{"formula": "subsurface interstitial Cl under the Sc-terminated ScSi(010) surface", "case": "axes c < a < b, 1.7 Cl atoms/nm², most stable site 2.15 to 4.3 Å deep", "xc": "rev-vdW-DF2", "remark": "this method missed its lab check on pure metals; metastable, as a structure with a displaced host atom lies over 1 eV lower", "reaction energy for HCl(g) → Cl(absorbed) + ½ H2(g) (negative if exothermic) [eV]": 1.69, "energy with respect to surface-adsorbed Cl [eV]": 4.17}